Computed values

| compound | symmetry | case | functional | remark | surface energy [J/m2] |
|---|---|---|---|---|---|
| La2ZrO5 | Pnma | (110) surface | r2SCAN+rVV10 | - | 1.1 |
| tetragonal ordered HgSe0.5S0.5 | P-4m2 | (112) surface plane | r2SCAN+rVV10 | - | 0.3 |
| orthorhombic Er2Os | Pnma | (102) surface plane | r2SCAN | - | 1.2 |
| monoclinic Sr5Ge2N6 | C2/c | (112) surface plane | r2SCAN | - | 0.9 |
| orthorhombic Pd2Se | Pnma | (100) surface plane | r2SCAN | - | 0.6 |
| LuNi2Si2 | I4/mmm | (105) surface, no spin | r2SCAN | - | 1.8 |
| triclinic Sc7Al8TaF48 | P-1 | (111) surface plane | r2SCAN | - | 0.8 |
| cubic BaMg3Cd12Te16 | I-43m | (211) surface plane | r2SCAN | - | 0.4 |
| orthorhombic CaAg2Te2 | Pnma | (012) surface plane | r2SCAN+rVV10 | perhaps lowered by a distortion | 0.5 |
| AgMo6S8 | R-3 | (10-11) surface | r2SCAN | - | 0.5 |
| tetragonal Mg2FeF6 | P42/mnm | (100) surface plane | r2SCAN+U | - | 0.8 |
| tetragonal Fe11Ru5 | P4/mmm | (001) surface plane | r2SCAN | - | 2.7 |
| cubic Mn3Co4Ga | Im-3m | (310) surface plane | r2SCAN | - | 2.1 |
| hexagonal Zr3AsTe3 | P63/m | (12-31) surface plane | r2SCAN | - | 0.8 |
| tetragonal Ta3W4 | I4/mmm | (110) surface plane | r2SCAN | - | 3.2 |
| trigonal BaLa2Te3 | P-3m1 | (10-12) surface plane | r2SCAN+rVV10 | - | 0.5 |